Task: estimate the r2SCAN+rVV10 result for monoclinic C$_{12}$H$_{12}$CoO$_{6}$ (space group No. 14).
Answer: V$_{zz}$ at the Co nucleus 9.92 ×10²¹ V/m², asymmetry parameter η of the Co EFG tensor 0.66, modulus of the cobalt nuclear quadrupole coupling e²Qq/h 101 MHz and highest pure quadrupole resonance frequency of cobalt 20.6 MHz